Crystal, Symmetry, Functional, Result
SrAlGeH, P3m1, DFT (r2SCAN), incompressibility 54 GPa
CoPdGa2, P4/mmm, DFT (r2SCAN), per-atom electron population of the occupied Ga(4p) states 2.3; occupied Ga 4p band center relative to the Fermi level -4.56 eV
Tl2Mg(SeO3)2, R-3m, DFT (r2SCAN), E_form -1.32 eV atom⁻¹
Li6Mg3Tl, P21/m, DFT (r2SCAN), electronic density of states at the Fermi level N(EF) 0.35 per eV per atom